Task: estimate the r2SCAN meta-GGA result for CaB4Se7 [Pmn21, orthorhombic].
Answer: average Bader volume of Ca 16.0 Å³, average Bader volume of B 6.9 Å³ and average Bader volume of Se 26.8 Å³